crystal & symmetry & case & functional & result \\
\hline
VNbN$_2$ & Pmm2 & neutral antisite vanadium on the Nb sublattice, 32 atoms per supercell, pure elements as reference & MACE-MPA-0 (machine-learned potential) & energy of formation 0.12 eV \\
GaIn$_2$SbAs$_2$(11$\bar{2}$0) slab & P3m1 & 6.6 Å thick film & LDA & CBM depth below vacuum 4.70 eV \\
α-hafnium nitride chloride & - & neutral vacancy on the Cl sublattice, 24-atom supercell & LDA & total spin magnetic moment of the cell 0.983 μ_B; maximum spin magnetic moment on a single atom 0.321 μ_B \\
MoCo2B4 & Immm & (001) surface, 18.6 Å film & PBEsol & N(E) within ~0.2 eV of E$_F$ 0.363 states/eV per atom \\